{"formula": "Zr2NbMo3", "sg": "R-3m, No. 166", "xc": "HSE06", "formation energy per atom [eV per atom]": -0.11}
{"formula": "Pt3Fe2Co", "sg": "Pmm2", "xc": "WC", "remark": "doubtful: it includes the strain energy of another functional's geometry", "formation energy per atom [eV per atom]": -0.09}